Computed values

Task: estimate the rev-vdW-DF2 result for a tin atom occupying an antimony lattice site in Ga₄GeSb₂Te (space group #121) (substituted fraction x = 1/10) (remark: doubtful: it includes the strain energy of another functional's geometry).
Answer: energy of substitution 0.5 eV